[DD-PBE0] interstitial O in non-crystalline In2O3, site whose q = 0 relaxed structure is a peroxide, In–O distances 2.15 and 2.40 Å to one O and 2.20, 2.23 and 2.26 Å to its partner (remark: a learned potential made the glass; not checked against measurements, and a related check on crystals missed; a single hole may be bound too weakly; one site in one model; a lower form of another sort isn't counted): charge-state transition level (2-/-) under the CBM = 1.42 eV, charge-state transition level (2-/-) referenced to the VBM = 1.11 eV
[hybrid DFT (HSE06)] alpha-quartz GeO2 in P3121, Cl on O's site (remark: the host's gap may be too narrow; this method missed its lab check): charge-state transition level (-/+) under the CBM = 0.84 eV
[HSE06 (relaxed in HSE06)] O-site vacancy in amorphous quaternary In–Sn–Zn–O, In:Sn:Zn = 1:1:1, avg. over sites (remark: a learned potential made the glass; not checked against measurements; the RPA puts such levels lower in energy; leaves out sites that trap nothing, so probably too deep for the whole film; some of its traps are shallow in r2SCAN, and may ionise in a larger cell): charge-state transition level (0/2+) under the CBM = -0.36 eV, (+2/0) charge transition level below the conduction band minimum, after any downhill hop in each charge state = -0.49 eV, +2/0 charge transition level below the conduction-band edge, without any site change between charge states = -0.06 eV
[DD-RSH-CAM] monoclinic hafnium(IV) oxide in P2_1/c, monoclinic, point defect Ta_{Hf} (remark: spin-orbit coupling matters here, and is left out; less sure for a partly filled d or f shell; a charge may not be stable; this method missed its lab check): charge-state transition level (3-/-) under the CBM = 0.06 eV
[HSE06 (relaxed in HSE06)] interstitial O in amorphous InGaZnO4 (cooled at 270 K/ps), at a site where it rests at charge 0 as a peroxide ion, with O bonded to Zn at 2.00 Å, In at 2.09 Å, and O bonded to In at 2.12 Å, Zn at 2.27 Å, Zn at 2.32 Å (remark: a learned potential made the glass; not checked against measurements, and a related check on crystals missed; one site in one model; includes a lasting rearrangement of the glass): charge-state transition level (2-/-) under the CBM = 1.17 eV, charge-state transition level (2-/0) referenced to the VBM = 1.03 eV, charge-state transition level (2-/-) referenced to the VBM = 1.17 eV
[HISS] Cl on O's site in amorphous In-Ga-Zn oxide (In:Ga:Zn = 5:1:6), at an O site originally bonded to Ga at 1.82 Å, In at 2.13 Å, In at 2.19 Å (remark: a learned potential made the glass; not checked against measurements; one site in one model; the ion has left its site, so it's more like an interstitial near a neutral vacancy; includes a lasting rearrangement of the glass): charge-state transition level (-/+) under the CBM = -1.00 eV
[DD-RSH-CAM] alpha-germanium(II) selenide in Pnma, orthorhombic, point defect Br_{Se} (remark: a charge may not be stable; this method missed its lab check): charge-state transition level (-/+) under the CBM = 0.04 eV
[hybrid DFT (HSE06)] 2H-moly disulfide in P6_3/mmc, hexagonal, point defect C_{Mo}: charge-state transition level (-/0) under the CBM = 0.89 eV
[HSE06 (relaxed in HSE06)] H-occupied O vacancy in amorphous In-Ti oxide with In:Ti = 5:1, avg. over sites (remark: a learned potential made the glass; not checked against measurements; the RPA puts such levels lower in energy; single trapped electrons weren't searched, and may be lower in hybrids; some of its traps are shallow in r2SCAN, and may ionise in a larger cell; leaves out sites that trap nothing; at some sites another trap is over 1 eV lower): charge-state transition level (-/+) under the CBM = -0.72 eV, (+1/-1) charge transition level below the conduction band minimum, after any downhill hop in each charge state = -0.82 eV
[DFT (r2SCAN)] H-occupied O vacancy in amorphous Ga-Sn oxide with Ga:Sn = 1:1, avg. over sites (remark: a learned potential made the glass; not checked against measurements; the RPA puts such levels lower in energy; some of its traps are shallow in r2SCAN, and may ionise in a larger cell; at some sites another trap is over 1 eV lower): charge-state transition level (-/+) under the CBM = -0.74 eV, (+1/-1) charge transition level below the conduction band minimum, after any downhill hop in each charge state = -0.89 eV
[HISS] substitutional fluorine impurity (F_O) in an amorphous oxide of In and Ga in the atomic ratio 1:5, on the site of a host O formerly bound to Ga (1.89 Å), Ga (1.93 Å), Ga (2.06 Å) and Ga (2.28 Å) (remark: a learned potential made the glass; not checked against measurements; one site in one model; one of its charges may have a lower form; includes a lasting rearrangement of the glass): charge-state transition level (-/+) under the CBM = -0.76 eV
[HISS] N on O's site in amorphous In-Ga-Zn oxide (In:Ga:Zn = 1:2:1), at an O site originally bonded to Ga at 1.82 Å, Ga at 1.87 Å, In at 2.08 Å (remark: a learned potential made the glass; not checked against measurements, and a related check on crystals missed; one site in one model; includes a lasting rearrangement of the glass): charge-state transition level (-/+) under the CBM = 1.32 eV, charge-state transition level (-/+) referenced to the VBM = 2.36 eV